Simulation summary

When TaCuBi2O6 (space group P2_1/c, #14) is calculated with DFT (r2SCAN), the mean Bi Bader volume is 18.1 Å^3, the mean Cu Bader volume is 13.8 Å^3, the mean Ta Bader volume is 9.1 Å^3 and the mean O Bader volume is 13.4 Å^3.
We ran DFT (r2SCAN) on Tb2Ni12As7 (space group P-6) and found that its mean Tb Bader volume is 15.7 Å^3, its mean Ni Bader volume is 11.6 Å^3 and its mean As Bader volume is 16.4 Å^3.
When BaAg2Cs2Cl6 (space group C2/m, #12) is calculated with r²SCAN+rVV10, the mean Cs Bader volume is 40.6 Å^3, the mean Ag Bader volume is 23.6 Å^3, the mean Ba Bader volume is 27.5 Å^3 and the mean Cl Bader volume is 35.1 Å^3.
When ScCoIrAl (space group F-43m) is calculated with DFT (r2SCAN), the mean Sc Bader volume is 9.1 Å^3, the mean Co Bader volume is 15.2 Å^3, the mean Ir Bader volume is 26.4 Å^3 and the mean Al Bader volume is 6.5 Å^3.